Calculated properties

formula; symmetry; method; width of hyperbolic range [eV]; mean interband ε2 from 800 to 2500 nm
Ni3Sb2Se2; C2/m; r2SCAN; 0.00; 43
Al4AuIrSr2; Amm2; r2SCAN; 0.00; 30
Au3Bi2Sb2; C2/m; r2SCAN+rVV10; 0.00; 52
Zn11MgSr; C2/m; r2SCAN; 0.00; 65
Zn5Ni5Ca2; Pmmm; r2SCAN; 0.00; 37
CuNiMg4; P4/mcc; r2SCAN; 0.00; 40
InCo2La5; Immm; r2SCAN; 0.00; 45
AlAu3; Pmmn; r2SCAN; 0.00; 28
AlGaAu2Sr; P4/nmm; r2SCAN; 0.00; 37
Ni3La7; P63mc; r2SCAN; 0.00; 59
C40 Sn2Hf; -; r2SCAN; 0.00; 30
ZnPd2Hf; P4/mmm; r2SCAN; 0.00; 31